Simulation summary

Calculations on KNaFeO5P (space group Ama2) with DFT (r2SCAN) yield a net magnetization of 0.0 μB per atom.

With DFT (PBE), we obtain for LaN (lanthanum mononitride) (space group Cmcm) a net magnetization of 0.0 μB per atom.

Calculations on HgAgF8 (space group Imm2) with DFT (PBE) yield a net magnetization of 0.1 μB per atom.

Calculations on BiOCl (bismuth(III) oxychloride) (space group P4/ncc) with DFT (r2SCAN) yield a net magnetization of 0.0 μB per atom.

With DFT (r2SCAN), we obtain for TlLiSe2 (space group P-4m2) a net magnetization of 0.0 μB per atom.

Calculations on HfCrRbF7 (space group Cmc21) with r2SCAN+U (remark: the magnetic order is undecided) yield a net magnetization of 0.4 μB per atom.

With r2SCAN+U, we obtain for Fe15Si8O32 (space group C2/m) (remark: the magnetic order is undecided) a net magnetization of 1.0 μB per atom.

With DFT (r2SCAN), we obtain for Fe5Co2Si (space group Fm-3m) a net magnetization of 2.0 μB per atom.

Calculations on Al2MnTe4 (space group I-42m) with DFT (r2SCAN) yield a net magnetization of 0.0 μB per atom.

Calculations on FeVO4 (iron orthovanadate) (space group F-43m) with DFT (r2SCAN) yield a net magnetization of 0.0 μB per atom.

With DFT (r2SCAN), we obtain for Al4Cu3Hf6 (space group C2/m) a net magnetization of 0.0 μB per atom.

With DFT (r2SCAN), we obtain for Fe2Ba2O3S2 (space group R-3c) a net magnetization of 0.0 μB per atom.

Calculations on Co2Ta3Si2P (space group Cmcm) with DFT (r2SCAN) yield a net magnetization of 0.0 μB per atom.

With DFT (r2SCAN), we obtain for Cu2Sr3H9 (space group P-3m1) a net magnetization of 0.0 μB per atom.

Calculations on ZrO2 (space group P63/mmc) with DFT (PBE) yield a net magnetization of 0.0 μB per atom.

Calculations on Co4V4Ge5 (space group P-43m) with DFT (r2SCAN) yield a net magnetization of 0.2 μB per atom.

With DFT (r2SCAN), we obtain for OsCr (space group Pm-3m) a net magnetization of 1.0 μB per atom.

With DFT (r2SCAN), we obtain for Na2Li5Ca4Bi5 (space group I-4) a net magnetization of 0.0 μB per atom.

Calculations on CrMnAgO4 (space group Imma) with DFT (r2SCAN) yield a net magnetization of 0.9 μB per atom.

Calculations on cubic nickelous oxide with r2SCANh yield a net magnetization of 0.0 μB per atom.

Calculations on TlNi6Mn3 (space group I4/mmm) with r2SCAN+rVV10 yield a net magnetization of 0.0 μB per atom.

With DFT (r2SCAN), we obtain for NiY2Ge3 (space group P6/mmm) a net magnetization of 0.0 μB per atom.

With r2SCANh, we obtain for TlLiS2 (space group I-42d) a net magnetization of 0.0 μB per atom.

With r2SCAN+U, we obtain for CoLiF4 (space group P21212) a net magnetization of 0.0 μB per atom.